We ran PBEsol ΔSCF on r2SCAN+rVV10 geometries on a surface Mg atom (bonded to 5 O, and to B of the adsorbate; level with the adsorbate-free surface's top heavy atom; one of 2 alike) beside reacted B2H6 (rearranged) on pristine MgO(100) (adsorbed at an areal density of 0.71/nm²) (remark: its lab check passed, but had no case like this; other products may be lower) and found that its core-level Mg 2p3/2 binding-energy shift (relative to the substrate's own line) is 0.75 eV.